Calculated properties

diamond cubic Si (Fd-3m), Ag on Si's site next to interstitial H, net spin 1 μB at charge +1 and 2 μB at charge 0
functional: HISS
remark: the spin is unsure; such barriers missed their lab check, and real ones can be far lower
ΔE<sub>b</sub> for e⁻ capture (Marcus), initial charge state +1: 2.12 eV
Marcus barrier for hole capture in charge state 0: 0.05 eV